First-principles data

Calculations on the interface of Ga$_{0.5}$In$_{0.5}$P with In$_{0.5}$Al$_{0.1875}$Ga$_{0.3125}$P grown on GaAs(001) with HSE06 + SOC yield an E$_c$(In0.5Al0.1875Ga0.3125P) - E$_c$(Ga0.5In0.5P) of 0.127 eV, an E$_v$(Ga0.5In0.5P) - E$_v$(In0.5Al0.1875Ga0.3125P) of 0.0936 eV, a computed E$_g$(Ga0.5In0.5P) of 1.94 eV and a computed E$_g$(In$_{0.5}$Al$_{0.1875}$Ga$_{0.3125}$P) of 2.16 eV.
With r2SCAN+rVV10 with HSE06 band edges, we obtain for SrP (10$\bar{1}$0) on a Ca$_4$P$_2$O (110) substrate an E$_v$(SrP) - E$_v$(Ca$_4$P$_2$O) of 0.371 eV and an E$_c$(SrP) - E$_c$(Ca$_4$P$_2$O) of -0.528 eV.
With r2SCAN+rVV10, we obtain for an ilmenite-type CaSnO$_3$ (0001)/YScO$_3$ (110) junction a work of separation of 1.64 J m⁻², a closest atomic contact across the interface of 2.22 angstrom and an interface dipole potential step ΔV of -1.13 eV.
With r2SCAN+rVV10 with HSE06 band edges, we obtain for Ta(110) on Ta2O5(100) (B-type pentoxide structure) an E$_c$ − E$_F$ at the interface of 1.09 eV. Experimentally, Ta on Ta2O5 has a Schottky barrier for electrons of 1.1 eV (plasma-anodized film).
Calculations on a ScAl$_3$C$_3$ (0001)/InGaO$_3$ (10$\bar{1}$0) junction, fit 2 with r2SCAN+rVV10 yield a work of separation of 2.56 J m⁻², a closest atomic contact across the interface of 2.04 angstrom and an interface dipole potential step ΔV of -1.67 eV.
Calculations on a KAuO$_2$ (010)/monoclinic Ga$_2$O$_3$ (100) junction with r2SCAN+rVV10 yield a work of separation of 0.355 J m⁻², a closest atomic contact across the interface of 3.06 angstrom and an interface dipole potential step ΔV of -1.04 eV.
Calculations on cubic CdSe (110) on a Ca$_2$SiO$_4$ (100) substrate with r2SCAN+rVV10 with HSE06 band edges yield an E$_v$(CdSe) - E$_v$(Ca$_2$SiO$_4$) of 1.82 eV and an E$_c$(CdSe) - E$_c$(Ca$_2$SiO$_4$) of -2.72 eV.
Calculations on a Na (110)/Nb$_5$Se$_4$ (110) junction with r2SCAN+rVV10 yield a work of separation of 0.907 J m⁻², a closest atomic contact across the interface of 2.83 angstrom and a contact potential of -0.863 eV.
Calculations on a ZrSiS (001)/Ni$_2$Si (100) junction with r2SCAN+rVV10 yield a work of separation of 1.85 J m⁻², a closest atomic contact across the interface of 2.12 angstrom and a contact potential of 0.222 eV.
Calculations on an YPd$_3$ (100)/VN (100) junction with r2SCAN+rVV10 yield a work of separation of 2.48 J m⁻², a closest atomic contact across the interface of 2.11 angstrom and a contact potential of 0.989 eV.
Calculations on monolayer WS$_2$ stacked on monolayer W$_{0.5}$Mo$_{0.5}$Se$_2$ with r2SCAN+rVV10 with HSE06 band edges (remark: this method failed a lab check: barrier for holes) yield an E$_v$(W0.5Mo0.5Se2) - E$_v$(WS2) of 0.400 eV.
Calculations on InGaSb$_2$ (100) [zincblende (110)] on a cubic Pr$_2$O$_3$ (110) substrate with r2SCAN+rVV10 with HSE06 band edges (remark: 4f levels left out) yield an E$_v$(InGaSb$_2$) - E$_v$(Pr$_2$O$_3$) of 2.67 eV and an E$_c$(InGaSb$_2$) - E$_c$(Pr$_2$O$_3$) of -2.26 eV.
Calculations on an AlP (111)A/YOF (0001) junction with r2SCAN+rVV10 yield a work of separation of 1.07 J m⁻², a closest atomic contact across the interface of 1.90 angstrom and an interface dipole potential step ΔV of 1.22 eV.
Calculations on monolayer MgI$_2$ stacked on monolayer PdS$_2$ with HSE06 with r2SCAN's spin-orbit shift yield a computed E$_g$(PdS$_2$) of 2.21 eV and a computed E$_g$(MgI$_2$) of 4.25 eV.
With r2SCAN+rVV10, we obtain for the La$_2$O$_3$ (0001)–Sb (0001) interface an interface distance d$_{int}$ of 2.95 angstrom.
Calculations on trigonal La$_2$O$_3$ (0001) on a MgAl$_2$Se$_4$ (0001) substrate with r2SCAN+rVV10 with HSE06 band edges yield an E$_v$(La$_2$O$_3$) - E$_v$(MgAl$_2$Se$_4$) of -0.905 eV and an E$_c$(La$_2$O$_3$) - E$_c$(MgAl$_2$Se$_4$) of 2.41 eV.
Calculations on a SrTiO$_3$ (100)/Cu$_2$ZnSnS$_4$ (001) junction, fit 2 with r2SCAN+rVV10 yield a work of separation of 1.33 J m⁻², a closest atomic contact across the interface of 2.00 angstrom and an interface dipole potential step ΔV of -0.187 eV.
With DFT (r2SCAN), we obtain for Au in contact with GaSb (110) an interface energy E$_{int}$ of 0.438 J m⁻².
Calculations on a Ni$_3$P (101)/Ga$_2$AsP (100) [zincblende (110)] junction with r2SCAN+rVV10 (remark: this method failed a lab check: work of separation) yield a work of separation of 2.09 J m⁻².
Calculations on a ScRh$_3$ (100)/cubic La (100) junction with r2SCAN+rVV10 yield a work of separation of 4.21 J m⁻², a closest atomic contact across the interface of 2.78 angstrom and a contact potential of 2.22 eV.
Calculations on Gd$_2$O$_3$ (110) on a TiO$_2$ (100) (P4$_2$/mnm) substrate with r2SCAN+rVV10 with HSE06 band edges (remark: 4f levels left out) yield an E$_v$(Gd$_2$O$_3$) - E$_v$(TiO$_2$) of -0.306 eV and an E$_c$(Gd$_2$O$_3$) - E$_c$(TiO$_2$) of 1.71 eV.
Calculations on the interface of GaSb with Ga$_{0.5625}$Al$_{0.4375}$Sb grown on Al$_{0.25}$Ga$_{0.75}$Sb(001) with HSE06 + SOC yield an E$_c$(Ga0.5625Al0.4375Sb) - E$_c$(GaSb) of 0.350 eV, an E$_v$(GaSb) - E$_v$(Ga0.5625Al0.4375Sb) of 0.213 eV, a computed E$_g$(GaSb) of 0.560 eV and a computed E$_g$(Ga0.5625Al0.4375Sb) of 1.12 eV.
Calculations on a HfGeTe$_4$ (010)/CaF$_2$ (110) junction with r2SCAN+rVV10 yield a work of separation of 0.226 J m⁻², a closest atomic contact across the interface of 3.28 angstrom and an interface dipole potential step ΔV of 0.340 eV.
Calculations on Ibam V6Si5(110) on I41/a HfGeO4(103) with r2SCAN+rVV10 with HSE06 band edges (remark: this method failed a lab check: a barrier's change between two metals on one substrate) yield an E$_c$ − E$_F$ at the interface of 2.42 eV and an E$_F$ − E$_v$ at the interface of 3.82 eV.